We ran RPBE//r²SCAN+rVV10 on the reaction O-SiCl3* + H2O + H2O → O-SiCl2(OH)* + HCl + H2O (co-reactant's ligand exchange; following O-H* + SiCl4 → O-SiCl3* + HCl; the grafted Si is bonded to one O of the surface) on α-cristobalite SiO2(101) surface with a single-silanol density of 4.9 nm⁻² (A = 1.63 nm² per surface cell) (remark: not checked against measurements) and found that its joint adsorption energy of the two molecules in the pre-reaction state, bound if negative is -0.71 eV, its reaction energy ΔE, separated reactants → separated products is -0.11 eV, its reaction energy ΔE, separated reactants → separated products, at the most favorable site found is -0.33 eV, its energy of reaction from isolated reactants to adsorbed products, before any product desorbs is -0.40 eV and its energy cost of releasing both volatile products from the surface into the gas phase is 0.29 eV.

When a Ga atom (neighbours O at 1.82, 1.86, 1.86 and 1.96 Å; nearest metal In at 3.01 Å; 2.01 Å from the defect) at an O vacancy (charge +1; the missing O was bonded to 1 In, 1 Ga and 2 Zn; nearest metals In at 1.7 Å, Ga at 2.0 Å, Zn at 2.3 Å, Zn at 2.6 Å and Ga at 3.5 Å) in amorphous InGaZnO4 (cooled at 3 K/ps) is calculated with DFT (r2SCAN) (remark: not checked against measurements; a learned potential made the glass; this method's Ga and In couplings were 30 to 70% too small in two measured radicals; the isotropic part lacks core polarization; this form is never the stable one in HSE06), the isotropic ⁶⁹Ga hyperfine interaction A_iso is -29.1 MHz, the ⁶⁹Ga hyperfine tensor principal component with the smallest absolute value is -23.3 MHz, the principal value of A(⁶⁹Ga) with the second-largest magnitude is -31.7 MHz and the ⁶⁹Ga hyperfine tensor eigenvalue of greatest magnitude is -32.2 MHz.

We ran harmonic transition-state theory on optB88-vdW//rev-vdW-DF2 on the reaction step from MoO2F2* and BH2* to MoO2F* and BH2F* on the Mo(110) facet (remark: the same calculation in rev-vdW-DF2 missed its lab check on barriers; the saddle is only one stage's, and another may be higher; DFT didn't follow the whole path) and found that its log10(k_f/s⁻¹) at 200 °C, per site at unit coverages is 4.3, its log10(k_f/s⁻¹) at 300 °C, per site at unit coverages is 5.7, its log10(k_f/s⁻¹) at 400 °C, per site at unit coverages is 6.7 and its common logarithm of the rate constant of the back reaction in s⁻¹ per site, at 300 °C and unit coverages is 6.0.

When O diffusion along the Σ13 (31-40)[0001] symmetric tilt grain boundary in hcp Ru is calculated with DFT (r2SCAN) (remark: this method missed its lab check), the energy of substitutional O above the most favourable O configuration there is 0.58 eV and the excess energy of O on an interstitial site over the most favorable O configuration there is 0.00 eV.

When the reaction AlMe3 → C3H8Al* + H* (by C-H scission; AlMe3 = trimethylaluminium) at a full inhibitor layer of acetic acid (bound by AcOH → C2H3O2* + ½ H2; 6.7 per nm²), less one molecule per cell, on clean Cu(111) (A = 1.48 nm² per cell) is calculated with optB88-vdW//r²SCAN+rVV10 (remark: not checked against measurements; the inhibitors move aside, over an unknown barrier), the TS energy relative to separated reactants is 0.63 eV, the activation barrier from the adsorbed state is 1.65 eV, the inhibitor-induced shift in transition-state energy (inhibited minus uninhibited surface, each at its best site) is 0.21 eV and the adsorbed-product state energy with respect to the isolated reactants is -0.27 eV.

We ran r²SCAN+rVV10 on Mo(NtBu)2(NMe2)2 adsorbed on Si(100)-(2×1), with one Cl on each dimer atom (not dissociated, surface concentration 0.42E14 cm-2) (remark: the gap nearly closes, so it's sensitive to the cell and method) and found that its distortion energy of the surface on adsorption is 0.00 eV, its ΔE_def of the adsorbate is 0.04 eV, its interaction energy of the deformed adsorbate and surface is -0.65 eV and its E_ads,nl (nonlocal dispersion part of the adsorption energy) is -0.50 eV.